Simulation summary

## Fe2PdNi5 (Pbam)
MACE-MPA-0 (machine-learned potential) results
E_f: -0.07 eV/atom